Y-Au-In compound YAuIn (P-62m, no. 189) / the bands' velocities (r2SCAN, with PBEsol's spin-orbit correction) / ħω_p (r²SCAN): 3.27 eV